crystal	space group	case	functional	remark	top optical phonon [cm-1]
Lu3CuO6	#2	+1% uniaxial strain along [100]	GGA-PBEsol	without LO-TO splitting	631
Rb2SrMgBi2	#115	on the lattice of Cs2SrMgBi2	MACE-MPA-0 (machine-learned potential)	without LO-TO splitting	149
Y2AuZnSi2	#187	-	GGA-PBEsol	without LO-TO splitting	354
lithium zirconium chloride	#148	-	SevenNet-l3i5+D3(BJ) (machine-learned potential)	without LO-TO splitting	339